Rh [Fm-3m], randomly placed S atoms on Rh sites, 5.8 per 100 lattice sites; GGA-PBEsol (remark: many defects may have changed form on relaxing); typical distance from S to the nearest S 3.58 Å; typical distance from S to the nearest Rh 2.29 Å; typical distance from Rh to the nearest Rh 2.64 Å